DFT results

r2SCAN+rVV10 predicts that Cu(001) in contact with Nb-ended NbB2(0001) has a reversible work per unit area to separate the interface into two free surfaces of 4.49 J/m^2, a metal–substrate work of adhesion W_a (not exceeding 2σ_metal) of 4.04 J/m^2, a wetting angle θ of 0 deg and a separation between the metal and substrate slabs of 2.14 Å. r2SCAN+rVV10 gives a film of cubic Pd3Sn(111) on hexagonal MoS2(0001) (remark: this method failed a lab check: work of separation) a work per unit area to separate the interface into two free surfaces of 0.83 J/m^2. r2SCAN+rVV10 predicts that a film of SnSe(010) (Cmcm) on tetragonal K2UO4(001) has a work per unit area to separate the interface into two free surfaces of 0.41 J/m^2, a minimum atom–atom distance between film and substrate of 2.97 Å and an interface dipole of 1.23 eV. r2SCAN+rVV10 gives a film of tetragonal BaSe3(100) on rhombohedral Fe2O3(0001) a work per unit area to separate the interface into two free surfaces of 0.98 J/m^2, a minimum atom–atom distance between film and substrate of 2.39 Å and an interface dipole of 1.94 eV.